Calculated properties

reaction Co(tmeda)(C2H4)* → Co(C2H4)* + tmeda* on Co(0001), tmeda: tetramethylethylenediamine | rev-vdW-DF2 (remark: this method puts whole depositions too far uphill) | energy change of the surface reaction, each species adsorbed on its own: 0.21 eV
surface reaction CH2NH* → CHNH* + H* over η2-CuAl(001) (Al/Cu termination, b < c < a setting) | harmonic transition-state theory on optB88-vdW//rev-vdW-DF2 (remark: the same calculation in rev-vdW-DF2 missed its lab check on barriers) | log₁₀ of the forward rate constant k_f (s⁻¹) at 200 °C: 7.1 | log₁₀ of the forward rate constant k_f (s⁻¹) at 300 °C: 8.2 | log₁₀ of the forward rate constant k_f (s⁻¹) at 400 °C: 9.0 | log10 of the site-normalized backward rate constant in s⁻¹ at unit coverages, 300 °C: 10.4 | log₁₀ of the surface reaction probability per collision from the gas phase at 300 °C: 0.0
α-AlF3 (11-20) surface, ligand transfer F* + Si(CH3)4 → CH3* + SiF(CH3)3, which hands CH3 to a top Al atom (originally bonded to 5 F), 1.39 nm² cell | HSE06-D3(BJ)//r2SCAN+rVV10 (remark: r2SCAN+rVV10 missed its lab check on barriers; a more strongly bound state lies off this path) | overall activation energy with desorption included, taken as the largest climb from any state to a later one: 1.17 eV
cadmium telluride CdTe (F-43m, no. 216), in biaxial tension in (100), equal strains in the plane, free along its normal | r²SCAN | lowest normal-mode frequency of a small supercell at biaxial strain ε = 16% (centre-of-mass translations omitted, negative for an unstable mode): 0.74 THz
α-cristobalite SiO2(101) with 2.4 OSiMe3 and 2.4 OH per nm², C atom (in a molecule with no bond to the surface; bonded to 2 H, C and Si) of intact adsorbed Si(nPr)(OMe)3, coverage 0.61 per nm² | r2SCAN ΔSCF on r2SCAN+rVV10 geometries (remark: not checked against measurements; one of several forms of this termination) | core-level C 1s binding-energy shift (relative to C bonded to 2 H, C and Si in gaseous Si(nPr)(OMe)3): -0.31 eV | initial-state part of the C 1s shift (relative to C bonded to 2 H, C and Si in gaseous Si(nPr)(OMe)3): 0.35 eV | final-state (screening) part of the C 1s shift (relative to C bonded to 2 H, C and Si in gaseous Si(nPr)(OMe)3): -0.66 eV
atomic Cl on the TiN(100) surface, 1.4 Cl atoms/nm², most stable site | rev-vdW-DF2 | Δz of Cl from the topmost clean-surface atoms (positive outward): 2.41 angstrom | distance between Cl and the closest Ti atom: 2.36 angstrom | partial charge on Cl from Bader analysis: -0.65 e
oxidative addition RuH2(PF3)3(g) + CH3CH2I(g) → RuH2(C2H5)I(PF3)3(g) | PW6B95-D3(BJ)//ωB97X-D3(BJ) (remark: the same calculation in ωB97M-V missed its lab check on activation energies; backside and radical paths weren't searched) | ΔH‡ (298 K, singlet path, vs. separated reactants): 61.1 kJ mol⁻¹
intermetallic Ru2Al3 (I4/mmm, no. 139), chemical (antisite) disorder, long-range order parameter 0.75, where 1 is ordered and 0 random, begun with parallel moments | PBEsol (remark: relaxed without spin) | density: 6.84 g/cm³ | relative volume difference from the pristine crystal with the same number of sites (uncertain by 0.5 percentage points or more): 2.0 %
reaction 2 NiCp2(g) + 13/4 [AlH(CH3)2]2(g) → Ni2Al3(s) + 7/2 Al(CH3)3(g) + 4 CpH(g) + 5/2 CH4(g) | optB88-vdW//rev-vdW-DF2 (remark: this method missed its lab check, putting depositions too far uphill) | ΔE_rxn (electronic): -4.06 eV | reaction Gibbs energy at 200 °C with all gaseous species at partial pressures of 1 bar: -6.88 eV | reaction Gibbs energy at 300 °C with all gaseous species at partial pressures of 1 bar: -7.51 eV | reaction Gibbs energy at 400 °C with all gaseous species at partial pressures of 1 bar: -8.12 eV
amorphous indium-zinc oxide (1:2 In:Zn), O atom (bonded to 2 In and 2 Zn; 3.64 Å from the defect) at interstitial H (charge +1; as a hydroxyl; nearest metals In at 2.5 Å, In at 2.5 Å, In at 2.6 Å, In at 2.7 Å and In at 3.5 Å) | HSE06 on r2SCAN geometries (remark: such values missed their lab check; a learned potential made the glass; includes a lasting rearrangement of the glass) | electric quadrupole coupling constant C_Q of the O-17 nucleus: 1.96 MHz
reaction MoCl5(g) + 13 SiHCl3(g) → MoSi2(s) + 11 SiCl4(g) + 13/2 H2(g) | RPBE//rev-vdW-DF2 (remark: this method missed its lab check, putting depositions too far uphill) | ΔE_rxn (electronic): -3.33 eV | reaction Gibbs energy at 200 °C with all gaseous species at partial pressures of 1 bar: -4.22 eV | reaction Gibbs energy at 300 °C with all gaseous species at partial pressures of 1 bar: -4.35 eV | reaction Gibbs energy at 400 °C with all gaseous species at partial pressures of 1 bar: -4.49 eV
bare (10-10) surface of GaN, ordered monolayer of the amine C8H19N (R-NH2 → RNH2*, R = octyl), 2.43 molecules per nm², 2 per cell | rev-vdW-DF2 (remark: protons moved, so the layer isn't quite the equation's product) | number of gauche defects in the chains: 0 per cell | mean molecule–substrate bond count: 1 per molecule | mean N_ads–Ga_surf bond length: 1.92 angstrom
entrance complex for the HfI3 + SiCl3I abstraction channel of the gas-phase HfI4 + SiCl3 reaction, doublet | PBE0-D3(BJ)//ωB97X-D3(BJ) (remark: not checked against measurements; strong spin-orbit coupling is left out) | relative enthalpy ΔH at 298 K (isolated reactants taken as zero): -41.2 kJ mol⁻¹
zinc-blende GaP (F-43m, no. 216), Va(Ga) defect, net spin 2 μB at charge -1 and 1 μB at charge -2 | DD-r2SCAN (remark: the carrier changes its orbital on the way; such barriers missed their lab check, and real ones can be far lower) | activation barrier for capture of an electron at charge -1, Marcus model: 1.88 eV | ΔE_b for h⁺ capture (Marcus), initial charge state -2: 0.54 eV
bare rutile TiO2(110), ordered monolayer of the thiol C6HF5S (R-SH → RS* + H*, R = pentafluorophenyl, H* on a surface anion), 2.09 molecules per nm², 2 per cell | rev-vdW-DF2 (remark: this kind of calculation missed its lab check; sensitive to the slab's thickness; such changes were mostly too negative) | work function change upon coating (vacuum level shift, no band bending): 0.01 eV
ordered Hf0.5Zr0.5O2 (Pc, no. 7), Ga(Hf)-Y(Hf) pair, polar orthorhombic phase, Hf and Zr in alternate (001) planes, charge -1, spin 1/2, about C1 symmetry, nucleus: O with 1 Hf at 2.05 Å, 1 Ga at 2.10 Å, 1 Zr at 2.19 Å and 1 O at 2.33 Å, 2.33 Å from the atom with the most spin | DD-PBE0 on HSE06 geometries (remark: a lower, rearranged state exists) | ¹⁷O Fermi contact term: -49.7 MHz | axial component of the ¹⁷O hyperfine tensor, (A∥ − A_iso)/2: -47.8 MHz | C_Q(¹⁷O): -4.13 MHz | spin-up minus spin-down electron count in the atom's Voronoi cell: 0.292 electrons
cobalt silicide CoSi2 (Fm-3m, no. 225), indium diffusion by exchange with a vacancy, on Si's site, paired with a vacancy of Si | PBEsol on r2SCAN geometries (remark: not checked against measurements; may not be converged with the cell's size; the host rearranges differently round the pair and the lone vacancy) | vacancy–solute binding energy, positive for attraction: 0.68 eV
amorphous In-Ga oxide (In:Ga = 1:2), O atom (neighbours Ga at 1.91 Å (which has 4 O), Ga at 1.93 Å (5 O), In at 2.05 Å (5 O); 1.44 Å from the defect) at an O vacancy (charge +2; the missing O was bonded to 1 In and 2 Ga; nearest metals Ga at 1.7 Å, Ga at 2.0 Å, In at 2.5 Å, Ga at 3.0 Å and Ga at 3.0 Å), 1 eV broadening, energy scale calibrated to ZnO's measured peak | r2SCAN with a full core hole (remark: not checked against measurements; a learned potential made the glass) | O K-edge XAS peak cross-section (1st of 4 peaks): 1.24 Mb | σ_abs at O K-edge peak 2 of 4: 0.83 Mb | O K-edge absorption cross section at the 3rd of 4 peaks: 0.66 Mb | O K-edge absorption cross section at the 4th of 4 peaks: 0.43 Mb
W (Im-3m, no. 229), periodically ordered alloy containing 1 S_W per 16 W lattice sites, neutral W15S cell of symmetry P4mm, in tension along [100], other stresses relaxed | r²SCAN (remark: the cell distorts with no load, and only one orientation of that was followed) | ε_trans along [010] at ε_axial = +1%: -0.3 % | ε_trans along [010] at ε_axial = +2.5%: -0.7 % | ε_trans along [010] at ε_axial = +5%: -1.3 % | ε_trans along [010] at ε_axial = +7.5%: -1.9 % | ε_trans along [010] at ε_axial = +8.8%: -2.3 % | ε_trans along [010] at ε_axial = +10%: -2.6 %
the aqueous equilibrium [TaO(C2H4NO2)(OH)3]⁻ + C2H5NO2 ⇌ [TaO(C2H4NO2)2(OH)2]⁻ + H2O, ligand, in any protonation state: glycinate | ωB97M-V/SMD//B3LYP-D4 with 12 explicit outer waters (remark: not checked against measurements, and ωB97M-V/SMD's mean absolute error on binding constants is 2.5 log units) | log_10 K (25 °C): 1.8 | standard Gibbs free energy change for the reaction at 25 °C: -10.1 kJ mol⁻¹
InGaZnO4 in the amorphous state, reaction Zn-O + NH3 → Zn-NH2 + H-O of one molecule with one Zn-O bond, at one 1.97 Å bond picked as typical, with the attacked Zn bonded to 5 O, and the leaving O to 1 Ga, 1 Zn and 1 In at angles of 99° and 126° to the bond, at the transition state | r2SCAN+rVV10 (remark: a learned potential made the glass; other bonds change too; the attacked bond doesn't fully break) | net atomic charge on the attacked Zn (Bader): 1.31 e | partial charge (Bader) on the leaving O: -1.30 e | q_Bader(N of the molecule): -1.45 e | Bader charge on the transferred H atom: 0.59 e
the reaction SiH3N(CH3)2* → SiH2N(CH3)2* + H* on Si-terminated NiSi2(111) precovered with 8.7 Cl per nm², 1.15 nm² cell | optB88-vdW//rev-vdW-DF2 (remark: the same calculation in rev-vdW-DF2 missed its lab check on clean surfaces' barriers; the surface itself rearranges; the layer rearranges into a higher form than its reference, and a lower one may exist; it binds differently on the clean surface) | ΔE_a,app (covered − clean), with gas-phase reference states: 1.56 eV
V_O + N near the interface of a-Al2O3 on a-In3GaZn2O8, 2.6 Å into the amorphous In3GaZn2O8 from interface 1 | r²SCAN (remark: one site in one model; the glass itself may hold the carrier; the defect moves or rebonds away from this site; includes a wider rearrangement of the stack; the same calculation in HSE06 missed its lab check) | Fermi level above the amorphous In3GaZn2O8 VBM at which charge states +4 and -1 have equal formation energy: 0.84 eV
CO2 adsorbed on hydroxylated β-Ga2O3(010), with 5.8 terminal OH and 5.8 bridging OH per nm², coverage 0.73 per nm², intact | r2SCAN+rVV10 (remark: not checked against measurements) | energy of adsorption, negative when adsorption is favorable: -0.42 eV
amorphous gallium-zinc oxide (1:1 Ga:Zn), O atom (bonded to 2 Ga and 1 Zn; 2.97 Å from the defect) at an O vacancy holding two H (charge 0; as two H on metals; the missing O was bonded to 2 Ga and 1 Zn; nearest metals Ga at 1.7 Å, Ga at 2.9 Å, Ga at 3.1 Å, Zn at 3.6 Å and Ga at 3.7 Å) | r²SCAN (remark: not checked against measurements; a learned potential made the glass; includes a lasting rearrangement of the glass; with the core hole its sign may differ) | ΔE_B(O 1s, initial state) with respect to the pristine-film O average: -0.29 eV | O 1s BE shift (initial state only, same atom, defective minus pristine): -0.15 eV
m-ZrO2, Sc(Zr)-Ti(Zr) pair, charge 0, spin 1/2, about C1 symmetry, nucleus: Zr with 7 O at 2.06 to 2.26 Å, 2.26 Å from the atom with the most spin | DD-PBE0 on HSE06 geometries (remark: a lower, rearranged state exists; the isotropic part lacks core polarization) | Zr-91 spin-dipolar hyperfine constant A_dip (A∥ = A_iso + 2A_dip): 0.42 MHz
one adsorbed V atom on the bare (10-10) surface of AlN | transition-state theory on rev-vdW-DF2 with r2SCAN+rVV10's prefactor (remark: the same calculation in r2SCAN+rVV10 missed its lab check on barriers; assumes that the spin changes freely along the path; the prefactor is assumed, and may be tenfold off) | Γ_hop per path in the easiest direction at 25 °C: 31 s⁻¹ | Γ_hop per path in the easiest direction at 100 °C: 7200 s⁻¹ | Γ_hop per path in the easiest direction at 250 °C: 3.5e+06 s⁻¹ | Γ_hop per path in the easiest direction at 400 °C: 1.1e+08 s⁻¹
polar orthorhombic (Pca21) ZrO2 with N on 3.12% of the anion sites and compensating vacancies on 1.56% of the O sites, (111) film at +2% biaxial strain, Zr32O61N2 cell, lowest unconstrained path found for polarization reversal in 32 formula units | r²SCAN (remark: not checked against measurements; its saddle is one of uniform reversal) | polarisation switching barrier: 17.6 meV per formula unit
Pt(111) with adsorbed CCHCHCHO | rev-vdW-DF2 | Bader charge on the adsorbate (net): -0.35 e | change in work function due to adsorption of one adsorbate per 1.29 nm²: -0.58 eV | largest harmonic frequency of the adsorbed species: 3024 cm-1
hydrogen loss from adsorbed SiHCl3 (SiHCl3* → SiCl3* + H*) on the Si-terminated C54-TiSi2(111) slab carrying 4.4 preadsorbed CH3CH(CH3)O/nm², 1.36 nm² cell | r2SCAN+rVV10//rev-vdW-DF2 (remark: the same calculation in rev-vdW-DF2 missed its lab check on clean surfaces' barriers; the layer has a lower arrangement that the search missed; the barrier may be too high, as the path starts above the reactants' lowest state; the surface itself rearranges; counts from the reactant's rearranged layer; the top may be too high, as its layer is in a higher form than the reactant's; the search may have missed a lower arrangement of the layer; the barrier may be too low, as DFT didn't follow the whole path) | E_a,app (from the gas-phase reactant): 1.49 eV
SiGe (space group F-43m) doped with 7.3×10²⁰ cm⁻³ Zn occupying 3.12% of the Ge sublattice, ordered alloy, periodic array of neutral dopants, at the undoped r2SCAN lattice, no spin-orbit coupling | r²SCAN (remark: not checked against measurements) | number of valence-band holes per acceptor: 2
reaction Hf(CH3O)(MeCp)2(NH2)* + H* → Hf(MeCp)2(NH2)* + CH3OH* on Hf/N-terminated HfN(100) | rev-vdW-DF2 (remark: this method puts whole depositions too far uphill) | energy change of the surface reaction, each species adsorbed on its own: 1.77 eV